Calculated properties

## nitrogen substituting for silicon with added hydrogen close to the interface between Si<sub>3</sub>N<sub>4</sub> and Si(001), 9.0 Å into the Si from interface 2
DFT-HSE06 results
remark: one site in one model; the passivant doesn't stay bonded at the defect; not checked against measurements
E<sub>bind</sub> (E<sub>F</sub> at Si VBM, relative to interstitial H at 8.5 Å depth in Si, positive = bound): 1.36 eV
E<sub>b</sub> (relative to H_i at 8.5 Å depth in Si, E<sub>F</sub> = E<sub>V</sub> + E<sub>g</sub>/2 of Si, positive if bound): 2.04 eV
E<sub>b</sub> (relative to H_i at 8.5 Å depth in Si, E<sub>F</sub> = E<sub>C</sub> of Si, positive if bound): 1.82 eV